DFT results

When interstitial O at the asymmetric 53° grain boundary (12 -10 -2 3)/(-4 -6 10 13) in hcp Ru (site at rank 83 of 161 in descending stability according to a machine-learned interatomic potential, solute atoms per area 0.77 nm⁻²) is calculated with r2SCAN, the shortest O-Ru distance is 1.96 Å, the Bader charge of the O solute is -0.97 e and the Voronoi volume of the O solute is 10.5 Å³.
When a free-standing (110) slab of tetragonal (P42/nmc) Hf0.5Zr0.5O2 with 6 cation layers (3.6 × 3.6 × 5.2 Å cell setting, Hf/Zr ordered in alternate layers, 1 O removed per 26 Å² of each surface and 2 F added per atom removed) is calculated with PBEsol on r²SCAN+rVV10 geometries (remark: not checked against measurements), the energy of the crystal that it was cut from relative to the bulk monoclinic (P21/c) phase is 106.6 meV per cation.
We ran a mean-field microkinetic model on rev-vdW-DF2 (worse than guessing on published processes) on thermal ALD MoSi2 (substrate: hexagonal MoSi2(10-11), termination: Si, pulse order: MoF6, Si2H6) (doses: 10 Pa for 2 s then 100 Pa for 10 s, with 5 s purges) (remark: this model missed its lab check; some by-products' volatility is assumed; saturation is unsure, as dense layers rebuild the surface; self-limited growth; the amount may depend on the film's assumed reach) and found that its net Mo growth per cycle (200 °C) is 9.1 atoms/nm², its net Si growth per cycle (200 °C) is 18 atoms/nm², its net Mo growth per cycle (300 °C) is 14 atoms/nm², its net Si growth per cycle (300 °C) is 27 atoms/nm², its net Mo growth per cycle (400 °C) is 15 atoms/nm² and its net Si growth per cycle (400 °C) is 30 atoms/nm².
When bulk GaAs (F-43m) in which Ge substitutes for 6.25% of the As (N_Ge = 1.4×10²¹ cm⁻³) (periodic arrangement of neutral dopant atoms, cell size and shape as in the undoped r2SCAN bulk) is calculated with r2SCAN, the mean linear lattice strain if the cell were freed is 0.041 % and the linear lattice strain per dopant density is 0.30 Å³.
When Si substituting for Zr at the 180° domain wall on (010) in ferroelectric orthorhombic (Pca2_1) ZrO2 (DW type: tetragonal pattern conserved with no polar-layer offset, charge: 0, defect position in nonpolar parent cell: (0, 0, 0), DW area per defect: 54 Å²) is calculated with r²SCAN+rVV10 (remark: not checked against measurements; the defect partly reverses its neighbours), the size of its energy difference between the two domains is 0.000 eV.
When the aqueous cleavage of the Ge-H bond of GeH(GeH3)2-H (a cluster model of germanium) by HF with HCl (3 extra explicit H2O, [preassociated etchant] = 1 M, direct route, no adduct) is calculated with r²SCAN-D4/SMD//B3LYP-D4 (remark: this method missed its lab check; ωB97M-V's barriers for Ge and SiGe are far above those from measured etch rates), the Gibbs energy barrier at 25 °C (largest rise from the reactants or any minimum reached first) is 108.5 kJ/mol and the log10 of the Eyring rate per bond in s⁻¹ (25 °C, 1 mol/L of preassociated etchant) is -6.2.
We ran LAK + Boltzmann transport with a constant mean free path on BaMg2Si2 (I4/mmm) (r2SCAN-optimized geometry) (remark: the same calculation in r2SCAN missed its lab check) and found that its ordinary weak-field Hall coefficient at 295 K (negative if electron-like) (field along a) is 56.9 ×10⁻¹⁰ m³/C, its ordinary weak-field Hall coefficient at 295 K (negative if electron-like) (field along c) is -20.5 ×10⁻¹⁰ m³/C and its ordinary weak-field Hall coefficient at 295 K (negative if electron-like) (averaged over directions) is 31.1 ×10⁻¹⁰ m³/C.
When the reaction MoCl5 → MoCl4* + Cl* at a full inhibitor layer of butylamine (bound by BuNH2 → C4H10N* + ½ H2; 5.6 per nm²) on bare TiN(100) slab (1.78 nm² supercell) is calculated with r²SCAN+rVV10 (remark: not checked against measurements; from a constrained structure, not a true saddle; the adsorbed precursor is ionized, so this holds only at about one per cell), the activation barrier (from the adsorbed state) is 0.09 eV.